First-principles data

Ta(CO)₄* dissociation to Ta(CO)₃* + CO* on TaSi₂(101̄2)-Si by harmonic transition-state theory on r²SCAN+rVV10//rev-vdW-DF2 (remark: the same calculation in rev-vdW-DF2 missed its lab check on barriers; the barrier may be too low, as DFT didn't follow the whole path) => log10 of the backward rate constant in s⁻¹ (300 °C, per site at unit coverages) 3.4